Calculated properties

r²SCAN+U predicts that monoclinic RaCuCdF$_{7}$ (P2$_{1}$/c, no. 14) has a D$_{calc}$ of 6.20 g/cm^3 and an E$_{hull}$ (compound itself excluded from the hull) of -34 meV per atom. HSE06 hybrid DFT predicts that monoclinic CuMg$_{2}$InSe$_{4}$ (Cm, no. 8) has a calculated band gap E$_{g}$ of 1.0 eV. HSE06 hybrid DFT gives AgCdInSe3 (Cm) a calculated smallest direct gap of 0.74 eV and a calculated energy gap including spin-orbit interaction of 0.71 eV. r2SCAN meta-GGA predicts that Ti3AlC (P4/mbm) has a r2SCAN electron-phonon resistivity at 300 K in the lowest-resistivity direction of 39.56 micro-ohm cm, a resistivity anisotropy ρ$_{max}$/ρ$_{min}$ (r2SCAN) of 1.05, a r2SCAN electron-phonon resistivity at 77 K in the Ziman approximation of 4.62 micro-ohm cm, a r2SCAN phonon-limited TCR at 300 K of 0.393 % per K, a τ$_{Drude}$ (300 K, r2SCAN) of 13.0 fs and an unscreened plasma frequency ω$_{p}$ from the r²SCAN functional of 3.06 eV. derived from AMSET without the carriers' screening of phonons (r²SCAN's bands fitted to HSE06's, with spin-orbit coupling), and from the phonons' Boltzmann equation (r²SCAN) gives tetragonal NaZn$_{2}$GaTe$_{4}$ (I$\bar{4}$2m, no. 121) a figure of merit zT at 600 K and optimal hole doping, with κ$_{l}$ scaled from its 300 K value of 0.485. r²SCAN+rVV10 gives triclinic Ga$_{2}$GeO$_{5}$ (P$\bar{1}$, no. 2) a D$_{calc}$ of 5.80 g/cm^3, an E$_{hull}$ (compound itself excluded from the hull) of 18 meV per atom and a cohesive energy per atom of 5.08 eV atom⁻¹. In the lab, Ga2GeO5 (Pnnm) shows a density of 4.98 g/cm³. a photodiode's simulation (drift-diffusion, with HSE06's gap and carriers and r²SCAN+rVV10's spectrum) predicts that orthorhombic CsBeSbSe$_{3}$ (Cmc2$_{1}$, no. 36) has a photodetector bandwidth of 7.45 GHz, a η × f$_{3dB}$ of 7.43 GHz, a photodiode saturation current density of 2821.8 A/cm² and a QE at 940 nm of 100 %. r²SCAN+rVV10 gives Ba2S3 (I41md) a volume of 28 Å³ per atom. Boltzmann equation in r²SCAN, with Hf's mass set to 91.2 predicts that monoclinic HfMo$_{2}$O$_{8}$ (C2/c, no. 15) (temperature: 300, mass of: Hf, mass: 91.2) has a wave-like tunneling fraction of the lattice thermal conductivity at 300 K from the Boltzmann transport equation in r2SCAN with the mass of one element altered of 18.70 %, a relative weight of four-phonon processes in the scattering of heat-conducting phonons at 300 K after changing the mass of one atomic species (r2SCAN Boltzmann transport) of 18.6 %, a mean free path above which phonons carry half of the heat at 300 K (Boltzmann transport equation, r²SCAN, altered mass for one element) of 10.9 nm, a lattice thermal conductivity along the a axis at 300 K from the Boltzmann transport equation in r2SCAN with the atomic mass of one element changed of 2.50 W/m·K, a κ$_{L}$ along b at 300 K (r2SCAN, phonon BTE, modified mass for one element) of 2.05 W/m·K and a κ$_{L}$ along c at 300 K (r2SCAN BTE, mass of one atomic species changed) of 2.72 W/m·K. G₀W₀@r²SCAN gives antifluorite Mg$_{2}$Si (start: r²SCAN) a G0W0-corrected r2SCAN minimum direct band gap of 2.67 eV and a smallest vertical gap minus band gap by single-shot GW on r2SCAN orbitals of 1.90 eV. Measurements on it find a smallest direct gap of 2.17 eV. r2SCAN meta-GGA predicts that monoclinic BaRhSn (P2$_{1}$/c, no. 14) has a bulk elastic modulus of 34 GPa. isotropic Eliashberg theory in r²SCAN gives tetragonal MgTi$_{4}$N$_{5}$ (I4/m, no. 87) a r2SCAN-based critical temperature within the isotropic Migdal–Eliashberg formalism of 2.4 K. AMSET without the carriers' screening of phonons (r²SCAN's bands fitted to HSE06's, with spin-orbit coupling) predicts that GaAl3As4 (P-43m) has an AMSET-calculated electron mobility μ$_{e}$ at 600 K of 273 cm²/Vs, a maximum n-type power factor at 600 K (AMSET) of 32.5 μW/(cm K²), an AMSET thermopower at n = 10¹⁹ cm⁻³ and T = 600 K of -236 uV/K, a maximum figure of merit zT under electron doping at 600 K using an assumed lattice thermal conductivity of 0.59, a second-best-axis μ$_{n}$ at 600 K computed with AMSET of 273 cm²/Vs and an intrinsic electron–polar-phonon scattering rate at 600 K of 27.7 per ps. DFT (PBEsol) gives orthorhombic Ca$_{3}$Pd$_{2}$Ga$_{2}$ (Pbcm, no. 57) a volume of 22 Å³ per atom. a calculation of the electrons' pair interaction (RPA screening on LDA's bands, with Morel-Anderson retardation) gives orthorhombic Sc$_{3}$Co$_{2}$Ge$_{3}$ (Cmcm, no. 63) a μ* (ħω_ph = 25 meV) of 0.12. r2SCAN meta-GGA gives tetragonal Sc$_{4}$Ni$_{4}$Ge$_{7}$ (I4/mmm, no. 139) a formation energy per atom of -0.7 eV atom⁻¹.